First-principles data

1. α-Sn, neutral interstitial Cu (Cu<sub>i</sub>), 32-atom supercell, elemental reference states: GGA-PBEsol (remark: doubtful) formation energy 1.25 eV
2. triclinic Sn<sub>4</sub>Ge<sub>4</sub>Te<sub>9</sub>S<sub>3</sub> (No. 1): optB88-vdW hole mass (harmonic mean over directions) 0.705 m_e
3. monoclinic Mo<sub>2</sub>TiHfSi<sub>4</sub> (No. 6), neutral Hf on the Ti site (Hf<sub>Ti</sub>), 32-atom supercell, elemental reference states: GGA-PBEsol (remark: doubtful: the cells may differ in a second way, such as a distortion that only some of them made, so their differences needn't come from the stated change) formation energy 0.07 eV
4. rhombohedral ordered GaP<sub>0.4</sub>As<sub>0.6</sub> (No. 160), substitutional Si impurity at the As site (Si<sub>As</sub>) (site 2 of 3), 1 out of 12: r²SCAN+D3(BJ)-ATM (remark: doubtful: it includes the strain energy of another functional's geometry) substitution energy 1.58 eV
5. monoclinic AlInGaN<sub>3</sub> (No. 12), (100)-oriented surface, slab thickness = 15.0 Å: PET-OMAD-S (machine-learned potential) surface energy 2.06 J/m2
6. cubic NbC (No. 216), substitutional Sb impurity at the Nb site (Sb<sub>Nb</sub>), 1 out of 16: TPSS (remark: doubtful: it includes the strain energy of another functional's geometry) substitution energy 2.93 eV
7. triclinic MgH<sub>2</sub>MoO<sub>5</sub> (No. 2): GGA-PBEsol formation energy -1.97 eV/atom
8. hexagonal MoTaC<sub>2</sub> (No. 187), (11-20)-oriented surface, slab thickness = 5.9 Å: GGA-PBEsol work function 4.20 eV
9. PtPd3Ni2Si3 (Amm2), (010) surface, 21.1 Å film: WC (remark: doubtful: it includes the strain energy of another functional's geometry) surface energy 2.26 J/m2
10. tetragonal LaSbTe (No. 129), (100)-oriented surface, slab thickness = 6.6 Å: DFT-LDA calculated band gap 0.00 eV
11. rhombohedral ordered Ga<sub>0.5</sub>Al<sub>0.5</sub>Sb (No. 160), (11-20)-oriented surface, slab thickness = 8.7 Å: GGA-PBE ionization energy 4.54 eV
12. hexagonal TiSeTe (No. 187), substitutional P impurity at the Te site (P<sub>Te</sub>), 1 out of 8: optB88-vdW density of states within about 0.4 eV of the Fermi level 0.676 states/eV per atom
13. Ga5PAs2Sb2 (Imm2): PET-MAD-S 1.6 (machine-learned potential) bulk modulus 59 GPa
14. tetragonal MgSrSe<sub>2</sub> (No. 123), (110)-oriented surface, slab thickness = 5.9 Å: r²SCAN surface energy 0.28 J/m2
15. gamma-CuTi, (100)-oriented surface, slab thickness = 9.4 Å: DFT-LDA surface energy 2.69 J/m2
16. rock salt ScN (No. 225), (110)-oriented surface, slab thickness = 16.0 Å: GGA-PBE mean distance to the nearest neighbour 2.165 Å, distance between the film's outermost nuclei 14.14 Å, shortest distance between two atoms 2.103 Å